Computed values

TASK predicts that a single Ge vacancy in the near-interface region of Al$_2$O$_3$ on (001)-oriented Ge (3.3 Å into the Ge from interface 1, the upper (001) face of Ge against Al2O3, at a site bonded to 4 Ge) (remark: one site in one model; shallow levels aren't counted; includes a wider rearrangement of the stack; its rebonding leaves an atom further out short of a bond) has a preferred charge state for a Fermi level at the Ge valence-band edge of 0.00 e and an equilibrium defect charge for the Fermi level at E$_C$ of Ge of -3 e.